DFT results

According to LDA+U, the barium yttrium cobalt oxide BaY2CoO5 (No. 71) has a net moment of 0.3 μB/atom.

At the DFT (LDA) level, VSn2S6 (P-3m1) (at 3 GPa) shows a net moment of 0.1 μB/atom.

At the PBE+U level, Mn1 O7 P2 Pd1 (No. 15) shows a net moment of 0.5 μB/atom.

At the DFT-r2SCAN level, Co4Ta2O9 (P-3c1) shows a net moment of 0.8 μB/atom.

According to DFT (LDA), the manganese lead chloride MnPbCl6 (No. 146) has a net moment of 0.4 μB/atom.

At the PBE+U level, the sodium thallium chromium oxide NaTlCrO3 (No. 33) shows a net moment of 0.3 μB/atom.

According to DFT-PBEsol, the praseodymium vanadium oxide PrVO3 (No. 221) has a net moment of 0.5 μB/atom.

According to DFT-PBEsol, the Mn-Pt-Co-Ni compound MnPtCoNi5 (No. 47) has a net moment of 1.0 μB/atom.

At the DFT-PBEsol level, the Co-Au-Ag compound CoAuAg2 (No. 25) (ferromagnetic (010) planes stacked antiferromagnetically) shows a net moment of 0.0 μB/atom.

According to LAK, D023 MnPd3 (No. 139) has a net moment of 1.3 μB/atom.

At the AM05 level, the copper zinc oxide Cu2Zn3O5 (No. 44) shows a net moment of 0.0 μB/atom.

At the PBE+U level, B2 Ca1 Co2 O7 (No. 161) shows a net moment of 0.2 μB/atom.

At the WC level, cubic PbVO3 (remark: doubtful) shows a net moment of 0.1 μB/atom.

At the DFT-r2SCAN level, MnNi4Zn3O8 (C2/m) shows a net moment of 0.3 μB/atom.

According to rev-vdW-DF2+U, the yttrium cobalt titanium oxide Y2CoTiO6 (No. 225) (cell parameters taken from La2CoTiO6) has a net moment of 0.1 μB/atom.

At the PBE+U level, the yttrium vanadium oxide Y3VO6 (No. 36) shows a net moment of 0.2 μB/atom.

According to WC, the Ca-Mn-Pb compound CaMn2Pb2 (No. 139) (magnetic ordering: ferromagnetic) has a net moment of 1.5 μB/atom.

At the DFT-PBE level, FeCo2 (P-3m1) shows a net moment of 1.9 μB/atom.

At the PBE+U level, the europium gallium aluminum germanide Eu2GaAl2Ge4 (No. 64) shows a net moment of 1.6 μB/atom.

According to PBE+U, B1 Co1 O4 Rh1 (No. 62) has a net moment of 0.0 μB/atom.

According to DFT-PBE, the sodium cobalt tin oxide Na2CoSnO4 (No. 12) ((001)-plane biaxial strain: +1%) has a net moment of 0.4 μB/atom.

According to DFT-HSE06, a nanosheet of vanadium chromium chloride VCrCl6 (uniaxially strained in-plane by +0.5%, normal to a shortest lattice vector) has a net moment of 0.6 μB/atom.

According to DFT-HSE06, monoclinic Cr3Se4 (C2/m) has a net moment of 1.4 μB/atom.

According to PW91, the vanadium indium oxide V3InO6 (No. 146) has a net moment of 0.2 μB/atom.